Simulation summary

When Ti(CH3CH(CH3)O)3(NH3) adsorbed on N/Ti-terminated TiN(100) is calculated with rev-vdW-DF2, the minimum adsorbate–surface Ti–N distance is 1.94 angstrom, the d_min(Ti_ads-Ti_surf) is 2.88 angstrom, the minimum adsorbate–surface O–Ti distance is 2.11 angstrom, the length of the longest C-C bond within the adsorbed species is 1.53 angstrom, the longest titanium-oxygen bond length in the adsorbate is 1.99 angstrom and the length of the C–O bond in the adsorbed state is 1.42 angstrom.